Simulation summary

| Compound | Case | Functional | Remark | Result |
|---|---|---|---|---|
| the aqueous cleavage of the Si-Si bond of Si(OH)3-SiH2F (a cluster model of silicon) by HF | 3 further explicit waters, etchant at 1 mol/L, associative path | DLPNO-CCSD(T)/CBS//B3LYP-D4 plus ωB97M-V/SMD solvation | this method missed its lab check; the change with temperature is unreliable | log10(k$_{Eyring}$/s⁻¹) per bond at 80 °C with 1 mol/L etchant -1.8 |
| rupture of the Si-N bond of Si(NH$_{2}$)(OH)$_{2}$-NHSiH$_{3}$ (cluster model of silicon nitride) in aqueous solution by the anion HO$_{2}$⁻ with its O-O bond kept | associative attack at 1 molar etchant, with 3 more water molecules included explicitly | ωB97M-V/C-PCM//B3LYP-D4 | this method missed its lab check; the change with temperature is unreliable; a deeper minimum may come first, from which it would be higher; ωB97M-V's Si-N barriers are far below those from measured etch rates | log10(k$_{Eyring}$/s⁻¹) per bond at 80 °C with 1 mol/L etchant 5.4 |
| Si–O bond cleavage by aqueous OH⁻ in the low-k organosilicate cluster model Si(CH$_{3}$)F$_{2}$-OSiH$_{3}$ | associative attack at 1 molar etchant, with 3 more water molecules included explicitly | r2SCAN-D4/SMD//B3LYP-D4 | this method missed its lab check; the change with temperature is unreliable | log10(k$_{Eyring}$/s⁻¹) per bond at 80 °C with 1 mol/L etchant 6.4 |
| the aqueous cleavage of the Si-O bond of Si(OH)F2-OSi(OH)3 (a cluster model of SiO2) by F⁻ with NH4⁺ | 3 further explicit waters, etchant at 1 mol/L, its parts already together, associative path | PBE0-D3(BJ)/SMD//B3LYP-D4 | this method missed its lab check; the change with temperature is unreliable | base-10 logarithm of the per-bond Eyring rate in s⁻¹ at 80 °C and a pre-associated etchant concentration of 1 mol L⁻¹ 2.7 |